DFT results

formula; functional; remark; result
HfSi(110) (Pnma)/Ga₂AsP(001) (P4̄m2) [zincblende (100)] interface; r2SCAN+rVV10 with HSE06 band edges; this method failed a lab check: a barrier's change between two metals on one substrate; "Ec − EF at the interface 1.16 eV; EF − Ev at the interface 0.60 eV"
a-LaTaO₄ on top of GaN; r2SCAN with hybrid band edges; "a learned potential made the glass; this method failed a lab check: barrier for electrons"; conduction band offset (LaTaO₄ minus GaN) 1.682 eV